Simulation summary

1. CoNiB(0 1 0) surface [Fdd2], film 6.9 angstroms in thickness: LDA density of states within about 0.2 eV of the Fermi level 1.034 states/eV per atom